{"formula": "WMo2TaSe8", "sg": "P3m1", "xc": "r²SCAN+D3(BJ)", "formation enthalpy [eV atom⁻¹]": -0.75}
{"formula": "Hf3TaNi4", "sg": "P4/mmm, no. 123", "xc": "TM", "remark": "doubtful: it includes the strain energy of another functional's geometry", "formation enthalpy [eV atom⁻¹]": -0.30}
{"formula": "Mo2AlN", "sg": "P6_3/mmc, no. 194", "xc": "PET-OMat-S (machine-learned potential)", "formation enthalpy [eV atom⁻¹]": -0.27}
{"formula": "Hf3Ti3Ge2Si", "sg": "P-62m, no. 189", "xc": "HSE06", "remark": "doubtful: it includes the strain energy of another functional's geometry", "formation enthalpy [eV atom⁻¹]": -0.81}
{"formula": "Nb2CSe2", "sg": "R-3m, no. 166", "case": "initial structure: C2/m", "xc": "r2SCAN", "remark": "doubtful: it includes the strain energy of another functional's geometry", "formation enthalpy [eV atom⁻¹]": -0.93}
{"formula": "Sr2FeIr4Ge3", "sg": "P-4m2, no. 115", "xc": "PBEsol", "formation enthalpy [eV atom⁻¹]": -0.47}
{"formula": "BaAl2SnO6", "sg": "P4/mmm, no. 123", "xc": "mBEEF", "formation enthalpy [eV atom⁻¹]": -2.43}
{"formula": "NaAu3HfTe4", "sg": "P-43m, no. 215", "xc": "rMS-RPBEl", "formation enthalpy [eV atom⁻¹]": -0.49}
{"formula": "PtAgF6", "sg": "R-3, no. 148", "xc": "PBEsol", "formation enthalpy [eV atom⁻¹]": -1.26}
{"formula": "PtPd3Ge4", "sg": "Pm, no. 6", "xc": "PET-MAD-S 1.6 (machine-learned potential)", "formation enthalpy [eV atom⁻¹]": -0.44}
{"formula": "AgSb2PSe2", "sg": "I-4m2, no. 119", "xc": "r²SCAN+rVV10", "remark": "doubtful: it includes the strain energy of another functional's geometry", "formation enthalpy [eV atom⁻¹]": 0.09}
{"formula": "ordered PtCoGe0.5Si1.5", "sg": "Pm, no. 6", "xc": "LDA", "formation enthalpy [eV atom⁻¹]": -0.67}